First-principles data

compound, symmetry, theory, result
Na6SnCl8, Fm-3m, r²SCAN+SOC, valence-band spin-splitting energy 0.00 meV; valence-band linear Rashba/Dresselhaus spin-splitting coefficient 0.00 eV Å; spin splitting of the conduction band 0.00 meV; CB spin-splitting coefficient α 0.00 eV Å
CsTiCl5, Imm2, r²SCAN+SOC, valence-band spin-splitting energy 0.00 meV; spin splitting of the conduction band 2 meV